Simulation summary

orthorhombic Ir4Cu2B3 (space group #38) | DFT (PBE) | E_f: -0.18 eV/atom
orthorhombic BaEr3O4N (space group #36) | DFT (PBE) | E_f: -2.93 eV/atom
orthorhombic Ca2Fe2O5 (space group #46) | r²SCAN+U | E_f: -2.45 eV/atom [lab value: Ca2Fe2O5 (Pnma): formation enthalpy -511.3 kcal/mol, or -2.4636 eV/atom (298 K)]
AlSbI6 (space group P-1) | DFT (PBE) | E_f: -0.49 eV/atom
Ti2B2C (space group R-3m) | r2SCAN meta-GGA | E_f: -1.05 eV/atom
tetragonal Li2YScO4 (space group #119) | r²SCANh | E_f: -3.19 eV/atom
hexagonal Nb2VCo (space group #187) | r2SCAN meta-GGA | E_f: -0.01 eV/atom
RaCl2 (space group Fm-3m) | DFT (PBE) | E_f: -2.57 eV/atom
tetragonal Li4SrN2 (space group #136) | r2SCAN meta-GGA | E_f: -0.41 eV/atom
triclinic K3NiSiO5 (space group #2) | r2SCAN meta-GGA | E_f: -1.97 eV/atom
Fe2AlSi (space group Fm-3m) | r2SCAN meta-GGA | E_f: -0.25 eV/atom
cubic CsPt2O6 (space group #227) | r2SCAN meta-GGA | E_f: -0.69 eV/atom
monoclinic CaLaV2O6 (space group #4) | r²SCAN+U | E_f: -3.12 eV/atom
Rb2MnCl5 (space group Cmcm) | r²SCAN+U | E_f: -1.81 eV/atom
orthorhombic Zr6Ti7B16 (space group #71) | r2SCAN meta-GGA | E_f: -0.85 eV/atom
orthorhombic SrCaCu (space group #62) | r2SCAN meta-GGA | E_f: -0.06 eV/atom
orthorhombic Sr4FeOS4 (space group #36) | r2SCAN meta-GGA | E_f: -2.23 eV/atom
rhombohedral LiLaTe2 (space group #166) | r²SCAN+rVV10 | E_f: -1.59 eV/atom
trigonal BaCa2MgSi2O8 (space group #147) | HSE06 hybrid DFT | E_f: -3.10 eV/atom
RbSnF3 (space group R3m) | r²SCAN+rVV10 | E_f: -2.65 eV/atom
Zr2NiP2 (space group P63/mmc) | r2SCAN meta-GGA | E_f: -1.42 eV/atom
orthorhombic FeTaCl8 (space group #63) | r²SCAN+U+rVV10 | E_f: -1.32 eV/atom
orthorhombic Mn6SiBC2 (space group #51) | r2SCAN meta-GGA | E_f: -0.18 eV/atom
triclinic (PH4)(PI2Cl)I (space group #1) | r²SCAN+D4 | E_f: -0.17 eV/atom
BaB2O4 (space group C2/c) | r2SCAN meta-GGA | E_f: -2.88 eV/atom
LiLuO2 (space group P21/c) | HSE06 hybrid DFT | E_f: -2.98 eV/atom
CuPt-ordered In0.5Al0.5P (space group #160) | HSEsol | E_f: -0.49 eV/atom
tetragonal KLi2CrF6 (space group #99) | r²SCAN+U | E_f: -3.06 eV/atom
monoclinic GeC4F2 (space group #12), no spin | r²SCAN+rVV10 | E_f: -0.88 eV/atom
triclinic K2Be5H12 (space group #1), no spin | r2SCAN meta-GGA | E_f: -0.20 eV/atom
C5H3NCl4 (space group P1), no spin | r²SCAN+D4 | E_f: -0.07 eV/atom
tetragonal CsTlTa2O6 (space group #99) | DFT (PBEsol) | E_f: -2.42 eV/atom